Crystal; Symmetry; System; Theory; Result
cubic gallium(III) antimonide; F-43m, No. 216; Ga-site Si at the 90° Sb-core Shockley partial, Burgers vector 1/6⟨112⟩, line along ⟨110⟩, glide plane (111), core structure: glide set, with the double-period reconstruction, one defect per 17.3 Å of line; r2SCAN; "distance from Si to its nearest atom (at the core, charge -1) 2.57 Å; Löwdin charge of Si (at the core, charge -1) -0.01 e; distance of its best site from the core's centre (charge -1) 4.8 Å; excess Voronoi volume of its best site in the clean core (charge -1) -2.4 %"
W; Im-3m; Si on W's site at the ⟨100⟩ edge dislocation, Burgers vector ⟨100⟩, line along ⟨011⟩, glide plane (011), one defect per 8.9 Å of line; PBEsol; "distance from Si to its nearest atom (at the core) 2.50 Å; Löwdin charge of Si (at the core) -0.28 e; distance of its best site from the core's centre 1.7 Å; excess Voronoi volume of its best site in the clean core -5.7 %"